formula & system & method & remark & segregation energy from its most stable form, off the lattice sites beside an empty Si site, in bulk TiSi2 (negative if bound) (most stable site) [eV] \\
\hline
C substituting for Si at the coherent interface of C54 TiSi2(001) with O-terminated α-quartz SiO2(0001) & one solute atom per 0.59 nm², matched at 1:1 surface cells, rotated by 0.1°, SiO2 strained by -2.9% and -3.4%, with a the shortest axis and c the longest & DFT-r2SCAN & not checked against measurements; an idealized interface, with no sites tried inside the SiO2; the solute relaxes over 1 Å off that site & -2.96 \\
C-for-Si substitutional defect at the coincidence heterointerface between C54 TiSi$_2$(001) and two stacked graphene sheets & one solute atom per 0.59 nm² of interface, 1:4 surface-cell coincidence, in-plane rotation of 0.1°, in-plane strains of -2.8% and -3.4% in the graphene, a the shortest and c the longest lattice vector & RPBE+D4 & not checked against measurements; an idealized interface, with no sites tried inside the graphene & -2.32 \\